laitakarite (Bi$_4$Se$_3$) (R$\bar{3}$m) by vdW-DF => theoretical bandgap energy 0.00 eV
Ba3Ti2O7 (Imm2), -1% biaxial strain in the (010) plane by PET-MAD-S 1.6+D3(BJ) (machine-learned potential) => energy difference ΔE with respect to the unstrained lattice 1.852 meV atom⁻¹, ⟨σ$_∥$⟩ (tension positive) -2.221 GPa
Y4PbPTe2 (Imma) by DFT (PBEsol) => mean atomic volume 27.2 A^3/atom
La$_3$Al$_{15}$Zr$_5$O$_{37}$ (Cc) by MACE-MPA-0 (machine-learned potential) (remark: without LO-TO splitting) => ω$_{max}$(Γ) 894 1/cm